Simulation summary

monoclinic (P21/c) Hf0.5Zr0.5O2 with Al on 6.25% of the cation sites and Ta on 6.25% of the cation sites, clamped to the polar phase's (001) plane at -2% biaxial strain, in its own lowest orientation, one quasi-random Hf14Zr14Al2Ta2O64 cell by r2SCAN (remark: not checked against measurements) => shortest lattice parameter of the pseudocubic cell 4.910 angstrom, intermediate-length cell edge in the pseudocubic setting 5.168 angstrom, longest pseudocubic axis 5.351 angstrom
gaseous i-Si4H10, name: isotetrasilane by binary-encounter-Bethe (BEB) theory on Hartree-Fock orbitals with an ωB97M-V threshold (remark: not checked against measurements) => electron-impact TICS at 70 eV 16.9 Å², electron-impact TICS at 100 eV 15.6 Å², electron-impact TICS at 200 eV 11.4 Å², electron-impact TICS at 500 eV 6.25 Å², electron-impact TICS at 1000 eV 3.68 Å²
Σ3 (11-1)/(-1-15)[1-10] asymmetric tilt grain boundary of CsCl-structured RuAl by r2SCAN (remark: not checked against measurements) => grain boundary energy 1.034 J/m², ΔV/A 0.23 angstrom
Pt in place of one Ru atom 0.7 Å below the Ru(10-10) surface by RPBE on rescaled rev-vdW-DF2 geometries (remark: the same calculation in rev-vdW-DF2 missed its lab check on pure metals) => substitutional formation energy E_form (Pt supplied by solid platinum, Ru removed to solid ruthenium) -0.42 eV, ΔE_seg (this site minus the equivalent site at 4.6 Å depth) -0.36 eV